compound  space group  method  ΔH_mix relative to CrPdAu2 (P4/mmm) and CrPdAg2 (P4/mmm) [meV per atom]  Poisson's ratio (Hill)  longitudinal sound velocity v_l (polycrystalline) [km/s]  S-wave velocity of the polycrystalline material [km/s]  Debye temperature from elastic constants [K]
orthorhombic Ag3AuCr2Pd2  No. 69  GGA-PBEsol  -9.607  0.335  4.419  2.199  294.3